{"compound": "a-In–Ga–Zn–O with cation ratio In:Ga:Zn = 1:1:4", "system": "O atom (neighbours Zn at 1.96 Å (which has 4 O), Zn at 2.04 Å (4 O), Zn at 2.05 Å (4 O), In at 2.14 Å (5 O); 2.43 Å from the defect) at an O vacancy (charge +2; the missing O was bonded to 1 In and 3 Zn; nearest metals Zn at 1.8 Å, Zn at 2.0 Å, Zn at 2.2 Å, In at 2.4 Å and Ga at 3.5 Å), 1 eV broadening, energy scale calibrated to ZnO's measured peak", "method": "r2SCAN with half a core hole", "remark": "such values missed their lab check; a learned potential made the glass", "onset energy of the oxygen K-edge NEXAFS spectrum at the 0.25 Mb level [eV]": 531.67, "normalized first moment of the O K-edge XAS spectrum over 528–548 eV [eV]": 538.69, "O K-edge XANES peak energy (peak 1 of 3) [eV]": 535.5, "O K-edge photoabsorption peak location (no. 2 of 3) [eV]": 542.6, "energy position of peak 3 of 3 in the O K-edge absorption spectrum [eV]": 547.3}
{"compound": "a-In–Ga–Zn–O with cation ratio In:Ga:Zn = 1:4:1", "system": "Ga atom (bonded to 4 O; 3.95 Å from the defect) at interstitial H (charge +1; as a hydroxyl; nearest metals Ga at 2.4 Å, Ga at 2.4 Å, Ga at 2.8 Å, Zn at 3.0 Å and Ga at 3.1 Å)", "method": "r2SCAN", "remark": "such values missed their lab check; a learned potential made the glass", "quadrupole interaction constant C_Q of the ⁷¹Ga nucleus [MHz]": -18.0, "electric field gradient asymmetry parameter": 0.86}
{"compound": "a free-standing (111) film of 8 cation layers cut from polar orthorhombic (Pca21) HfO2", "system": "polar axis c, with 4 × (O replaced by 2 F) on each face per 45 Å² cell", "method": "PBEsol on r2SCAN+rVV10 geometries", "remark": "not checked against measurements", "vacuum level offset ΔE_vac (positive polar face minus negative polar face) [eV]": -1.75}
{"compound": "the reaction C2* → 2 C* on Rh(100)", "method": "harmonic transition-state theory on r2SCAN+rVV10//rev-vdW-DF2", "remark": "the same calculation in rev-vdW-DF2 missed its lab check on barriers", "log10 of the forward rate constant in s⁻¹ at 200 °C": 4.3, "log10 of the forward rate constant in s⁻¹ at 300 °C": 5.7, "log10 of the forward rate constant in s⁻¹ at 400 °C": 6.7, "log10 of the reverse rate constant in s⁻¹ at 300 °C, per site at unit coverages": -11.7}